Computed values

According to DD-r2SCAN, C_Al in alpha-aluminum oxide (net spin moment: 0 μB for charge +1, 1 μB for charge 0) (remark: such values missed their lab check) has a relaxation energy (charge +1, from the geometry of charge 0) of 2.35 eV, a Huang Rhys factor (charge +1, from the geometry of charge 0) of 26, an effective phonon energy (charge +1, along the +1/0 configuration coordinate) of 86 meV, a relaxation energy (charge 0, from the geometry of charge +1) of 1.99 eV, a Huang Rhys factor (charge 0, from the geometry of charge +1) of 23 and an effective phonon energy (charge 0, along the +1/0 configuration coordinate) of 81 meV.

At the DFT-r2SCAN level, an Oᵢ-Hᵢ pair in monoclinic gallium(III) oxide (net spin moment: 0 μB for charge +1, 1 μB for charge 0) (remark: a lower electronic state was found; one charge is never the lowest (negative U); such values missed their lab check) shows a relaxation energy (charge +1, from the geometry of charge 0) of 2.39 eV.

At the DFT-r2SCAN level, F on O's site next to Ti on Hf's site in monoclinic HfO2 (P21/c) (on the O site with 3 Hf neighbours at a mean 2.08 Å, net spin 0 μB at charge +1 and 1 μB at charge 0, in a metastable form at charge 0) (remark: such values missed their lab check) shows a relaxation energy (charge +1, from the geometry of charge 0) of 0.96 eV, a Huang Rhys factor (charge +1, from the geometry of charge 0) of 18, an effective phonon energy (charge +1, along the +1/0 configuration coordinate) of 46 meV, a relaxation energy (charge 0, from the geometry of charge +1) of 0.97 eV, a Huang Rhys factor (charge 0, from the geometry of charge +1) of 19 and an effective phonon energy (charge 0, along the +1/0 configuration coordinate) of 44 meV.

According to HISS, a Cᵢ-Au_Si pair in diamond cubic silicon (net spin moment: 1 μB for charge 0, 0 μB for charge -1) (remark: the spin is unsure; the same atoms are lower as another defect; may be a broken-symmetry spin state; such values missed their lab check) has a relaxation energy (charge 0, from the geometry of charge -1) of 0.11 eV, a Huang Rhys factor (charge 0, from the geometry of charge -1) of 5.0, an effective phonon energy (charge 0, along the 0/-1 configuration coordinate) of 22 meV, a relaxation energy (charge -1, from the geometry of charge 0) of 0.11 eV, a Huang Rhys factor (charge -1, from the geometry of charge 0) of 5.0 and an effective phonon energy (charge -1, along the 0/-1 configuration coordinate) of 23 meV.

According to DFT-HSE06, a vacancy of Ti in anatase TiO2 (I41/amd) (net spin 0 μB at charge -2 and 1 μB at charge -3, in a metastable form at charge -2) (remark: one charge is never the lowest (negative U); a lower electronic state was found; from an extrapolated curve; such values missed their lab check) has a relaxation energy (charge -3, from the geometry of charge -2) of 4.28 eV.

According to DFT-HSE06, Ta_Ga in ZB gallium arsenide (net spin moment: 0 μB for charge +2, 1 μB for charge +1) (remark: such values missed their lab check) has a relaxation energy (charge +2, from the geometry of charge +1) of 0.12 eV, a Huang Rhys factor (charge +2, from the geometry of charge +1) of 5.2, an effective phonon energy (charge +2, along the +2/+1 configuration coordinate) of 21 meV, a relaxation energy (charge +1, from the geometry of charge +2) of 0.12 eV, a Huang Rhys factor (charge +1, from the geometry of charge +2) of 5.2 and an effective phonon energy (charge +1, along the +2/+1 configuration coordinate) of 22 meV.